diffusion of the pair of substitutional Ti and a vacancy on Ni sites along the Σ3 (112)[1-10] symmetric tilt grain boundary in CsCl-type NiAl | PBEsol (remark: not checked against measurements; may depend on the cell's width) | defect segregation energy with respect to bulk NiAl (negative = bound) -0.68 eV